First-principles data

Compound; Space group; System; Theory; Remark; Result
MnP-type PtSi; -; (010) surface plane, 7.2 Å thick layer; revPBE; -; mean density of states in a window of roughly ±0.2 eV centred on EF 0.368 states/eV per atom
RuB2; Pmmn; (100) surface, 4.3 Å film; r2SCAN+rVV10; doubtful; mean density of states in a window of roughly ±0.2 eV centred on EF 0.388 states/eV per atom
ε-TiH2; I4/mmm, #139; (101) surface plane, 10.2 Å thick layer; DFT-LDA; -; mean density of states in a window of roughly ±0.2 eV centred on EF 0.600 states/eV per atom
H-phase Ti2AlN; -; -; DFT (PBEsol); -; mean density of states in a window of roughly ±0.2 eV centred on EF 0.461 states/eV per atom
Mg3Sn; Pm-3m; -; DFT-LDA; -; "mean density of states in a window of roughly ±0.2 eV centred on EF 0.404 states/eV per atom; ⟨vF⟩ 9.589 10⁵ m/s"
Mn3Sn; P6_3/mmc, #194; -; DFT (PBEsol); doubtful; "mean density of states in a window of roughly ±0.2 eV centred on EF 0.975 states/eV per atom; near-EF spin polarization 17.75 %"
MgPb3; P-6m2; (11-20) surface, 7.0 Å film; DFT (PBE); doubtful; mean density of states in a window of roughly ±0.2 eV centred on EF 0.516 states/eV per atom
bcc Fe; Im-3m, #229; (111) surface plane, 4.0 Å thick layer; DFT (PBEsol); -; "mean density of states in a window of roughly ±0.2 eV centred on EF 1.194 states/eV per atom; near-EF spin polarization -6.82 %; largest local magnetic moment (spin contribution) 2.821 μ_B"
FeSb; P6_3/mmc, #194; (11-20) surface plane, 6.0 Å thick layer; DFT (PBE); -; "mean density of states in a window of roughly ±0.2 eV centred on EF 1.568 states/eV per atom; near-EF spin polarization -57.02 %; largest local magnetic moment (spin contribution) 2.348 μ_B"
NiAs-type CrSb; P63/mmc; (11-20) surface, 8.0 Å film; DFT-LDA; -; "mean density of states in a window of roughly ±0.2 eV centred on EF 0.558 states/eV per atom; near-EF spin polarization 59.32 %; largest local magnetic moment (spin contribution) 3.739 μ_B"
LaTe3; Cmcm; sheet, 2 layers; DFT-LDA; doubtful; mean density of states in a window of roughly ±0.2 eV centred on EF 0.255 states/eV per atom
VSnSe4; P2/m, #10; free-standing 2D crystal, 2 ML; PBE+D3(BJ); -; "mean density of states in a window of roughly ±0.2 eV centred on EF 0.485 states/eV per atom; near-EF spin polarization 56.49 %; largest local magnetic moment (spin contribution) 0.959 μ_B"
TaNbN2; P-6m2, #187; -; DFT (PBEsol); -; "mean density of states in a window of roughly ±0.2 eV centred on EF 0.189 states/eV per atom; ⟨vF⟩ 4.621 10⁵ m/s; G_Hill 222.2 GPa; polycrystalline Young's modulus (Hill) 551.9 GPa; c11 654.8 GPa; c12 232.0 GPa"
CaN2; I4/mmm, #139; (100) surface plane, 8.9 Å thick layer; DFT (PBEsol); -; mean density of states in a window of roughly ±0.2 eV centred on EF 0.561 states/eV per atom
PbBi; -; (110)-oriented film, film thickness ~12 Å, {100}-oriented with respect to the parent cubic axes, In in place of the outermost Pb; DFT (PBE); doubtful; mean density of states in a window of roughly ±0.2 eV centred on EF 0.400 states/eV per atom
NbW2Mo3; Amm2; -; DFT (PBE); -; mean density of states in a window of roughly ±0.2 eV centred on EF 0.483 states/eV per atom
CoNiCu; P3m1, #156; (11-20) surface plane, 4.9 Å thick layer; DFT (PBE); -; "mean density of states in a window of roughly ±0.2 eV centred on EF 1.112 states/eV per atom; near-EF spin polarization -70.99 %; largest local magnetic moment (spin contribution) 1.910 μ_B"
MgNi2Ga; Fm-3m, #225; (110) surface plane, 4.1 Å thick layer; DFT (PBEsol); -; mean density of states in a window of roughly ±0.2 eV centred on EF 0.571 states/eV per atom
La2CoNi; R3m, #160; (11-20) surface plane, 8.1 Å thick layer; DFT (PBEsol); doubtful: the cell's symmetry or starting geometry may have kept it from a lower structure; mean density of states in a window of roughly ±0.2 eV centred on EF 0.768 states/eV per atom
SnGe; Fmmm, #69; (100) surface plane, 11.0 Å thick layer; r2SCAN+SOC; doubtful; mean density of states in a window of roughly ±0.2 eV centred on EF 0.403 states/eV per atom
Ba2Ni5Ge4; C2/m; (100) surface, 5.4 Å film; r2SCAN meta-GGA; doubtful; mean density of states in a window of roughly ±0.2 eV centred on EF 0.689 states/eV per atom
Ti4CS; I-4m2, #119; (100) surface plane, 4.5 Å thick layer; RPBE; -; mean density of states in a window of roughly ±0.2 eV centred on EF 0.769 states/eV per atom
TiMoAlC; P-3m1; (11-20) surface, 4.5 Å film; DFT (PBEsol); -; mean density of states in a window of roughly ±0.2 eV centred on EF 0.770 states/eV per atom
Al3Ag; -; (111) film, about 9 Å thick; DFT (PBEsol); doubtful; mean density of states in a window of roughly ±0.2 eV centred on EF 0.359 states/eV per atom
Ta2NbGe6; C222, #21; -; r2SCAN meta-GGA; -; mean density of states in a window of roughly ±0.2 eV centred on EF 0.369 states/eV per atom
W2GeSi3; P4mm, #99; (110) surface plane, 6.9 Å thick layer; rev-vdW-DF2; doubtful; mean density of states in a window of roughly ±0.2 eV centred on EF 0.649 states/eV per atom
Ag; C2/m, #12; (100) surface plane, 10.3 Å thick layer; SCC-DFTB (tight binding); -; mean density of states in a window of roughly ±0.2 eV centred on EF 0.330 states/eV per atom
ZrTiN2; P-6m2, #187; (11-20) surface plane, 4.6 Å thick layer; DFT-LDA; -; mean density of states in a window of roughly ±0.2 eV centred on EF 0.682 states/eV per atom
K2Au3; Immm, #71; -; r2SCAN+D4; -; mean density of states in a window of roughly ±0.2 eV centred on EF 0.197 states/eV per atom
Ru; -; (0001) film, about 11 Å thick, with Pt for the outermost Ru; r2SCAN+rVV10; -; mean density of states in a window of roughly ±0.2 eV centred on EF 0.812 states/eV per atom
hexagonal Pd2Ge; -; -; r2SCAN meta-GGA; -; mean density of states in a window of roughly ±0.2 eV centred on EF 0.206 states/eV per atom
Co2PtNiAl4; P4/mmm, #123; (110) surface plane, 6.0 Å thick layer; DFT (PBEsol); -; mean density of states in a window of roughly ±0.2 eV centred on EF 0.737 states/eV per atom